First-principles data

Calculations on the Sc-Hf-Pd compound Sc2HfPd (P4/mmm, tetragonal) with r2SCAN meta-GGA yield a formation energy of -0.40 eV/atom. Calculations on the cesium niobium iodide CsNb6I11 (P6_322, hexagonal) with HSE06 hybrid DFT yield a calculated minimum direct energy gap of 1.24 eV.